Simulation summary

When the recoil ejection of Ge from the surface of pristine Ge(100) in the p(2×2) buckled-dimer reconstruction after an uptake of 1.6 O atoms nm⁻² (kick along the outward normal to the Ge atom, which has 3 Ge-Ge and 2 Ge-O bonds to the surface and lies 0.82 Å below the highest atom, 1.28 nm² cell at 0 K) is calculated with DFT (r2SCAN) (remark: Bader's method divides the host's own bonds unreliably), the pre-recoil Bader charge Q_B of the Ge that receives the kick is 0.91 e and the avg. Bader charge (bonded Ge neighbors, pre-kick) is 0.33 e.